Computed values

Fr2Se2 (Immm) by r²SCAN + spin-orbit coupling => valence spin splitting 0.00 meV, valence spin splitting coefficient α 0.00 eV Å, conduction spin splitting 0.00 meV, conduction spin splitting coefficient α 0.00 eV Å